{"compound": "Ti3Ru", "space_group": "P4/mmm, tetragonal", "system": "Mg incorporated on the Ti sublattice (14-fold site), site fraction 1/24", "method": "PET-MAD-S 1.6 (machine-learned potential)", "substitution energy E_sub [eV]": 0.86}
{"compound": "SrAuSbSe3", "space_group": "P21/m, monoclinic", "system": "Na incorporated on the Sr sublattice, site fraction 1/4", "method": "OFR2", "remark": "doubtful: it includes the strain energy of another functional's geometry", "substitution energy E_sub [eV]": 2.44}
{"compound": "InN", "space_group": "F-43m, cubic", "system": "Ru incorporated on the In sublattice, site fraction 1/16", "method": "vdW-DF3-opt1", "remark": "doubtful", "substitution energy E_sub [eV]": 2.28}
{"compound": "NbCrN", "space_group": "P4/nmm, tetragonal", "system": "W incorporated on the Cr sublattice, site fraction 1/8", "method": "PBEsol", "substitution energy E_sub [eV]": 0.18}
{"compound": "V2AlC MAX phase", "space_group": "P63/mmc", "system": "Sb substituting for Al, 1 in 8", "method": "r²SCAN+SOC", "substitution energy E_sub [eV]": 1.01}
{"compound": "In2TeSe", "space_group": "P-6m2, hexagonal", "system": "Ga incorporated on the In sublattice (next to 1 In and 3 Te), site fraction 1/16", "method": "r²SCAN+D3(BJ)", "substitution energy E_sub [eV]": 0.06}
{"compound": "Y7Ga3N2", "space_group": "P2/m, monoclinic", "system": "Hg incorporated on the Ga sublattice (12-fold site), site fraction 1/6", "method": "r²SCAN+SOC", "substitution energy E_sub [eV]": -0.04}
{"compound": "PdNb2S6", "space_group": "C2/m, monoclinic", "system": "Mo incorporated on the Nb sublattice, site fraction 1/6", "method": "r²SCAN+D3(BJ)", "substitution energy E_sub [eV]": 1.74}